| Crystal | Symmetry | Case | experiment | Method | Result |
|---|---|---|---|---|---|
| alpha-quartz SiO2 | P3121 | (0001) surface, 7.4 Å film | SiO2 (quartz, P3121): mean surface energy 0.78 J/m² (powder) | MACE-MPA-0 (machine-learned potential) | surface energy 2.20 J/m2 |
| Br3 Cl1 H8 Li4 O4 | Pm | - | - | PBEsol | mean distance from Br to its 2 nearest neighbours 2.265 Å |
| Ga3Al3N5P | P3m1 | S substituting for N (site 3 of 5), 1 in 15 | - | r2SCAN | density of states within about 0.4 eV of the Fermi level 0.118 states/eV per atom |
| LaMnSi | P4/nmm | (100) surface, 10.0 Å film | - | PBEsol | surface energy 1.41 J/m2 |